First-principles data

Q: What does RPBE give for cubic BAs in F-43m, No. 216 (under isotropic tensile stress) (remark: not checked against measurements)?
A: The ideal hydrostatic tensile strength (first peak of the true stress) is 20.5 GPa and the engineering mean linear strain at the peak stress is 16 %.